Simulation summary

r²SCAN on HSE06 geometries predicts that N on O's site next to Sc on Zr's site in monoclinic ZrO2 in P21/c (charge -1, spin 1/2, on the O site with 4 Zr at a mean 2.21 Å, about C1 symmetry, nucleus: Zr with 6 O at 2.09 to 2.25 Å and 1 N at 2.21 Å, 2.21 Å from the atom with the most spin) (remark: this charge is never the stable one) has a N↑ − N↓ in the atom's Voronoi cell of -0.010 electrons.

r²SCAN on HSE06 geometries predicts that Mg on Hf's site next to Ta on Hf's site in monoclinic HfO2 in P21/c (charge 0, spin 1/2, about C1 symmetry, nucleus: Hf with 7 O at 2.04 to 2.23 Å, 2.23 Å from the atom with the most spin) (remark: this charge is never the stable one) has a N↑ − N↓ in the atom's Voronoi cell of -0.012 electrons.

DD-PBE0 on HSE06 geometries gives substitutional Fe on the Y site (Fe_Y) in cubic yttria in Ia-3 (charge +1, spin 2, on the Y site with 6 O at a mean 2.28 Å, about Ci symmetry, nucleus: Y with 6 O at 2.22 to 2.39 Å, 3.43 Å from the atom with the most spin, mean of 2 alike) a N↑ − N↓ in the atom's Voronoi cell of 0.004 electrons.

HSE06 hybrid DFT predicts that B on Mg's site next to Ti on Mg's site in MgO in Fm-3m (charge +2, spin 1/2, about C1 symmetry, nucleus: Ti with 6 O at 1.97 to 2.15 Å, part of the defect and with the most spin) has a N↑ − N↓ in the atom's Voronoi cell of 0.890 electrons, a spin-up minus spin-down s occupation in the atom's PAW sphere of 0.006 electrons, an integrated p spin density inside the atomic PAW sphere of 0.007 electrons and a d contribution to the site's PAW-sphere spin magnetisation of 0.862 electrons.

DD-PBE0 on HSE06 geometries predicts that a W–Y defect pair (W_Hf–Y_Hf) in ordered Hf0.5Zr0.5O2 in Pc (polar orthorhombic phase, Hf and Zr in alternate (001) planes, charge 0, spin 1/2, about C1 symmetry, nucleus: W with 7 O at 1.89 to 2.25 Å, part of the defect and with the most spin) has a N↑ − N↓ in the atom's Voronoi cell of 0.737 electrons.

PBEsol on HSE06 geometries predicts that substitutional Mg on the Si site neighboring substitutional vanadium on the Si site in 4H-silicon carbide (4H polytype, charge -2, spin 1/2, on the quasi-cubic site of Si and the quasi-cubic site of Si, about C1 symmetry, nucleus: Si with 4 C at 1.81 to 1.91 Å, 3.1 Å from the atom with the most spin) has a N↑ − N↓ in the atom's Voronoi cell of 0.010 electrons.

r²SCAN on HSE06 geometries predicts that a Bi–N defect pair (Bi_Si–N_i) in diamond cubic silicon in Fd-3m (charge +1, spin 1/2, about Cs symmetry, nucleus: Si with 4 Si at 2.36 Å, 9.56 Å from the atom with the most spin) (remark: sensitive to the k-mesh) has a N↑ − N↓ in the atom's Voronoi cell of 0.019 electrons.

PBEsol on HSE06 geometries gives a F–Ga defect pair (F_O–Ga_Al) in theta-aluminum oxide (charge 0, spin 1/2, on the Al site with 4 O at a mean 1.77 Å and the O site with 3 Al at a mean 1.83 Å, about Cs symmetry, nucleus: F with 2 Al at 1.85 Å, part of the defect, 2.21 Å from the atom with the most spin) (remark: this charge is never the stable one) a N↑ − N↓ in the atom's Voronoi cell of 0.112 electrons.